Computed values

Q: What does r2SCAN+U give for Cr2VO7 (P1)?
A: The net spin moment is 0.00 μB per atom.

Q: What does r2SCAN+rVV10 give for Nd2Mg3Te5 (P-3m1) (remark: 4f moments left out)?
A: The net spin moment is 0.00 μB per atom.

Task: estimate the r2SCAN meta-GGA result for B20 FeSi (remark: the magnetic order is undecided).
Answer: net spin moment 0.52 μB per atom
As measured, FeSi (phase not stated) has a saturation moment per atom of 0.1 μB (5 K, disordered alloy, per Fe atom, magnetisation measurements).

Q: What does r2SCAN meta-GGA give for Y6NiAl2 (Cm)?
A: The net spin moment is 0.00 μB per atom.

Q: What does GGA-PBE give for cubic AuCuMgGd (F4̄3m, no. 216)?
A: The net spin moment is 0.00 μB per atom.

Q: What does r2SCAN+U give for rhombohedral VNiAc₂O₆ (R3̄, no. 148)?
A: The net spin moment is 0.30 μB per atom.

Task: estimate the r2SCAN+U result for tetragonal FeAgO₂ (I4̄2d, no. 122).
Answer: net spin moment 0.00 μB per atom

Q: What does GGA-PBE give for Y2Pd2In (P4/mbm)?
A: The net spin moment is 0.00 μB per atom.

Task: estimate the r2SCAN+rVV10 result for bcc Sb.
Answer: net spin moment 0.00 μB per atom

Q: What does r2SCAN+rVV10 give for monoclinic YAgCl₆ (C2, no. 5)?
A: The net spin moment is 0.00 μB per atom.

Q: What does r2SCAN meta-GGA give for La2Mg17 (R-3m)?
A: The net spin moment is 0.00 μB per atom.

Q: What does r2SCAN+U give for monoclinic brownmillerite Fe₂BiKO₅?
A: The net spin moment is 0.00 μB per atom.

Task: estimate the r2SCAN meta-GGA result for monoclinic CsSi₂BO₆ (Cc, no. 9).
Answer: net spin moment 0.00 μB per atom

Q: What does GGA-PBE give for AgFe2VO6 (I212121)?
A: The net spin moment is 0.00 μB per atom.

Task: estimate the r2SCAN+rVV10 result for tetragonal SrCsP (P4/nmm, no. 129).
Answer: net spin moment 0.00 μB per atom

Task: estimate the r2SCAN meta-GGA result for trigonal Be₄ScNaP₄ (P3̄m1, no. 164).
Answer: net spin moment 0.00 μB per atom

Task: estimate the r2SCAN meta-GGA result for orthorhombic VPSe₃ (Cmc2₁, no. 36).
Answer: net spin moment 0.00 μB per atom

Q: What does r2SCAN+U give for tetragonal Co₂YBaO₅ (P4mm, no. 99)?
A: The net spin moment is 0.25 μB per atom.

Q: What does r2SCAN meta-GGA give for cubic RuMgNa₂H₆ (Fm3̄m, no. 225)?
A: The net spin moment is 0.00 μB per atom.

Q: What does r2SCAN+rVV10 give for tetragonal Zn₄KP₃ (P4/mmm, no. 123)?
A: The net spin moment is 0.00 μB per atom.

Task: estimate the GGA-PBE result for orthorhombic TiLaO₂N (Pnma, no. 62).
Answer: net spin moment 0.00 μB per atom

Q: What does r2SCAN meta-GGA give for MgZn2AlN3 (P2/m)?
A: The net spin moment is 0.00 μB per atom.

Task: estimate the GGA-PBE result for orthorhombic ZnHg₂Te₂Cl₂ (I2₁2₁2₁, no. 24).
Answer: net spin moment 0.00 μB per atom

Task: estimate the GGA-PBE result for hexagonal MoLiRbO₄ (P6₃, no. 173).
Answer: net spin moment 0.00 μB per atom